First-principles data

Crystal  Functional  Remark  Result
K$_{2}$Te(111)/rhombohedral Al$_{2}$O$_{3}$(0001) junction  r²SCAN+rVV10  -  work of separation per unit area 0.789 J/m2; minimum distance across the interface d$_{min}$ 2.59 Å; potential step due to the interface dipole -1.47 eV
LiC(101)/hexagonal GaN(10-10) junction  r²SCAN+rVV10  -  work of separation per unit area 0.981 J/m2; minimum distance across the interface d$_{min}$ 1.95 Å; potential step due to the interface dipole -1.09 eV
TiB(101)/DyCl$_{3}$(001) junction  r²SCAN+rVV10  this method failed a lab check: work of separation  work of separation per unit area 0.850 J/m2
KCl(100)/SrCuAs(10-12) junction, coincidence cell 2  r²SCAN+rVV10  -  work of separation per unit area 0.425 J/m2; minimum distance across the interface d$_{min}$ 2.59 Å; potential step due to the interface dipole -1.88 eV
ZrB$_{2}$(11-20)/FeNi$_{3}$(100) junction  r²SCAN+rVV10  -  work of separation per unit area 4.49 J/m2; minimum distance across the interface d$_{min}$ 2.05 Å; contact potential difference Φ(ZrB$_{2}$) − Φ(FeNi$_{3}$) -0.870 eV
BaNbO$_{3}$(110)/CaGa$_{2}$As$_{2}$(11-20) junction  r²SCAN+rVV10  this method failed a lab check: work of separation  work of separation per unit area 1.17 J/m2
Fm-3m Ba2MgWO6(100) on P-4m2 AlGaAs2(001) [zincblende (100)], fit 3  r²SCAN+rVV10  -  work of separation per unit area 1.42 J/m2; minimum distance across the interface d$_{min}$ 1.88 Å; potential step due to the interface dipole -3.10 eV
CuPN$_{2}$(101)/SrBi$_{2}$O$_{4}$(100) junction  r²SCAN+rVV10  -  work of separation per unit area 0.637 J/m2; minimum distance across the interface d$_{min}$ 1.92 Å; potential step due to the interface dipole 1.11 eV
tetragonal ZrO$_{2}$(001)/Ca$_{2}$Ta$_{2}$O$_{7}$(110) junction, coincidence cell 3  r²SCAN+rVV10  -  work of separation per unit area 1.23 J/m2; minimum distance across the interface d$_{min}$ 2.00 Å; potential step due to the interface dipole 1.13 eV
Rb₂PtCl₆(110) (Fm3̄m) on SnO₂(110) (P4₂/mnm)  r²SCAN+rVV10  -  work of separation per unit area 0.388 J/m2; minimum distance across the interface d$_{min}$ 2.42 Å; potential step due to the interface dipole 0.0242 eV
In$_{2}$Si$_{2}$O$_{7}$(010)/Si(111) junction, coincidence cell 3  r²SCAN+rVV10  -  work of separation per unit area 2.41 J/m2; minimum distance across the interface d$_{min}$ 1.68 Å; potential step due to the interface dipole -1.15 eV
HfN(100)/AgCd$_{2}$GaS$_{4}$(100) junction  r²SCAN+rVV10  this method failed a lab check: work of separation  work of separation per unit area 1.47 J/m2